| compound | space group | system | method | thermopower S with 1e+18 carriers/cm³ at 900 K [μV K⁻¹] | thermopower S with 1e+19 carriers/cm³ at 900 K [μV K⁻¹] | thermopower S with 1e+20 carriers/cm³ at 900 K [μV K⁻¹] | thermopower S with 1e+21 carriers/cm³ at 900 K [μV K⁻¹] |
|---|---|---|---|---|---|---|---|
| strontium hafnate | R-3c | holes in the valence band | r²SCAN with spin–orbit coupling | 886 | 688 | 490 | 293 |